Computed values

[PET-OMAD-S (machine-learned potential)] Mo₃Nb₂VS₁₂, two-dimensional (2D) nanosheet: E_mix (reference: MoVS₄ and MoNbS₄ sheets of the same type) = 1.601 meV per atom